Simulation summary

- LaCrF<sub>6</sub> (Fm-3m), (001)-oriented surface, 4.2 Å film: HSE maximum local spin moment 2.495 μB
- CrAlSe3 (Cmc21), sheet, 2 layers: r²SCAN+rVV10 maximum local spin moment 3.052 μB
- barium hexaboride (Pm-3m), Cl atom occupying a B lattice site, 2.08% Cl: r²SCAN maximum local spin moment 0.000 μB
- vanadium disulfide (Cmce), 2D slab, 3 layers: mBEEF maximum local spin moment 1.120 μB
- americium(III) chloride (P6<sub>3</sub>/m), (0001)-oriented surface, 4.1 Å film: PBEsol+U maximum local spin moment 6.130 μB
- alpha-CuP<sub>2</sub>O<sub>4</sub>H<sub>4</sub>: r²SCAN+D3(BJ) maximum local spin moment 0.729 μB
- 6H-silicon carbide (P6<sub>3</sub>mc), Te atom occupying a Si lattice site (site 1 of 3), 1 in 24: LDA maximum local spin moment 0.000 μB
- In<sub>2</sub>MnZnF<sub>6</sub> (Fm-3m): mBEEF maximum local spin moment 4.638 μB
- FeZrBr<sub>6</sub> (C2/m): LDA maximum local spin moment 3.470 μB
- ReOCl4 (I4): optB88-vdW maximum local spin moment 0.679 μB
- Al6As5Sb (R3), Sn substituting for Sb, 1 in 4: B1WC maximum local spin moment 0.133 μB
- FeNi<sub>5</sub> (P4/mmm), (110)-oriented surface, 10.4 Å film: HSEsol (remark: doubtful: the run may have ended in a false, metastable or unconverged electronic or spin state) maximum local spin moment 3.405 μB
- Y<sub>4</sub>OsBr<sub>4</sub> (C2/c), Re atom occupying an Os lattice site, 1 in 4: HSE maximum local spin moment 0.079 μB
- CeHg (Pm-3m), (110)-oriented surface, 8.0 Å film: LDA maximum local spin moment 0.929 μB
- K<sub>2</sub>NaAg<sub>3</sub>C<sub>6</sub>N<sub>6</sub> (P-31m), neutral vacancy on the N sublattice, 36-atom cell: DD-RSH-CAM (remark: doubtful: differences from other cells or methods may come from unequal k-meshes, smearings or other settings) maximum local spin moment 1.201 μB
- Cs6OTe2 (P-3), Sb substituting for Te, 1 in 6: r²SCAN maximum local spin moment 0.286 μB
- Ba<sub>5</sub>V<sub>5</sub>O<sub>14</sub> (P-3m1): HSE maximum local spin moment 2.200 μB
- α-PbO2-type tin dioxide, Re atom occupying a Sn lattice site, 1 in 8: AM05 (remark: doubtful: differences from other cells or methods may come from unequal k-meshes, smearings or other settings) maximum local spin moment 2.269 μB
- In17BiAs18 (R3m): LDA (remark: doubtful) maximum local spin moment 0.017 μB
- low-temperature monoclinic bismuth phosphate, Mo atom occupying a P lattice site, 1 in 4: GGA-PBEsol (remark: doubtful: the result may have an error that comes from the set-up or the analysis) maximum local spin moment 0.447 μB
- manganese(II) fluorosulfate (P-3): LDA+U maximum local spin moment 4.642 μB, shear modulus (VRH average) 17.28 GPa, Young's modulus E in the Hill approximation 43.97 GPa, stiffness matrix element C11 54.42 GPa, stiffness matrix element C12 10.81 GPa, stiffness matrix element C13 27.32 GPa
- rutile MoO2 (P42/mnm): GGA-PBEsol (remark: doubtful: differences from other cells or methods may come from unequal k-meshes, smearings or other settings) maximum local spin moment 1.200 μB
- CoTeBr (Pmmn): HSE maximum local spin moment 0.861 μB
- Mn<sub>2</sub>SSe<sub>2</sub> (R-3m): HSEsol maximum local spin moment 4.231 μB